Computed values

RPBE//rev-vdW-DF2 run on surface reaction CH₂CHCHCO(ads) + O(ads) → CHCHCHCO(ads) + OH(ads) on Ru(0001) finished: activation energy relative to the separately adsorbed reactants = 1.75 eV
optB88-vdW//rev-vdW-DF2 run on cyclo[C(CHCH₃)CHCHCHCHCH]* + O* → cyclo[C(CHCH₂)CHCHCHCHCH]* + OH* on Mo(111) (remark: the same calculation in rev-vdW-DF2 missed its lab check) finished: activation energy relative to the separately adsorbed reactants = 0.83 eV
r2SCAN+rVV10//rev-vdW-DF2 run on surface reaction CH₃CO(ads) + O(ads) → CH₂CO(ads) + OH(ads) on Co(0001) (remark: the same calculation in rev-vdW-DF2 missed its lab check) finished: activation energy relative to the separately adsorbed reactants = 1.00 eV
r2SCAN+rVV10//rev-vdW-DF2 run on adsorbed Ta(CH₃O)₅ + adsorbed H → adsorbed Ta(CH₃O)₄ + adsorbed CH₃OH on Al-terminated Al₃Ta(110) (remark: the same calculation in rev-vdW-DF2 missed its lab check) finished: activation energy relative to the separately adsorbed reactants = 1.83 eV